First-principles data

Ti2Sn2Te3SSe4 (space group P1); optB86b-vdW (remark: doubtful: it includes the strain energy of another functional's geometry); enthalpy of mixing ΔH<sub>mix</sub> from the C2 end members TiSnS<sub>2</sub>Se<sub>2</sub> and TiSnTe<sub>2</sub>Se<sub>2</sub> 2.866 meV per atom